compound, symmetry, case, method, remark, result, experiment
Ni₁₇V₁₂O₄₈, C2/m, -, r²SCAN+U, -, volume 10.8 Å³ per atom, -
half-Heusler TiIrAs, F-43m, (110) surface, DFT-r2SCAN, "on (110), next to Ir and Ti", barrier to splitting adsorbed H2 in r2SCAN 0.10 eV; transition-state energy for splitting H2 in r2SCAN -0.26 eV; energy of H2's fragments side by side in r2SCAN -1.29 eV, -
Li₄Al₃Sb₂Te₂I₃, I4̄m2, -, r²SCAN+rVV10, -, magnetic moment 0.00 μB per atom, -
Mg2Ni3Pt, P63/mmc, -, DFT-r2SCAN, the magnetic order is undecided, magnetic moment 0.13 μB per atom, -
ordered Na₀.₇₅Li₀.₂₅CdAlP₂, P1, (001)-oriented surface, DFT-r2SCAN, may be polar, surface energy 0.49 J/m², -
CaNi₂Si₂, I4/mmm, "(103)-oriented surface, no spin", DFT-r2SCAN, -, surface energy 1.28 J/m², -
ordered BeSn₀.₅Si₀.₅As₂, I4̄, (116)-oriented surface, DFT-r2SCAN, -, surface energy 1.00 J/m², -
Ag2SnCl6, R-3, -, r²SCAN+rVV10, -, magnetic moment 0.00 μB per atom, -
LiPb₄GdTh₆Cl₃₆, P3, -, r²SCAN+rVV10, the magnetic order is undecided, magnetic moment 0.15 μB per atom, -
AcSc15Te16, P-3m1, -, r²SCAN+rVV10, -, volume 26.3 Å³ per atom, -
Ni2In2O7, Imma, -, DFT-HSE06, -, calculated band gap 2.22 eV, -
YAlGeTe, P3̄m1, -, r²SCAN+rVV10, -, formation energy -0.84 eV per atom, -
ecandrewsite (ZnTiO₃), -, -, r²SCANh, -, calculated band gap 4.46 eV, band gap = 3.1 eV
MgSc₂Te₄, Pnma, H interstitial defect, "r²SCAN+rVV10, against HSE06's band edges", -, "defect's donor level, below the conduction-band bottom 0.86 eV; defect's acceptor level, above the valence-band top 0.55 eV; defect's deepest level, from the nearer band edge 0.55 eV; formation energy of interstitial H⁺ at the valence-band top 1.22 eV", -
KSr₂(CN₂)₂, P3m1, -, r²SCAN+rVV10, -, magnetic moment 0.00 μB per atom, -
Ta₃B₄As₂, Immm, -, DFT-r2SCAN, -, formation energy -0.51 eV per atom, -
NdZnSbO, P4/nmm, -, DFT-r2SCAN, -, formation energy -1.86 eV per atom, -
Sc4HfSiO4(AsO4)4, Imma, (100) surface, DFT-r2SCAN, -, surface energy 0.65 J/m², -
PtAl₃, Cmcm, (010)-oriented surface, the study of adsorption in HSE06 (starting from r²SCAN's structures), -, adsorption energy of CO by HSE06 -0.94 eV, -
Y2O2(CN2), P-3m1, -, DFT-r2SCAN, -, hole self-trapping energy 0.31 eV; depth of the self-trapped hole's level 1.04 eV, -
Zr24Au10C12AsP, P21/m, -, DFT-r2SCAN, -, formation energy -0.83 eV per atom, -
Co₂O₃, Fddd, -, DFT-HSE06, -, calculated band gap 2.79 eV, Co2O3 (phase not stated): band gap = 1.8 eV (approximate value)
MnTa₃O₆, Immm, (011)-oriented surface, DFT-r2SCAN, -, work function 3.34 eV, -
Cu₂CdSiTe₄, Pc, -, DFT-r2SCAN, -, calculated band gap 0.78 eV, -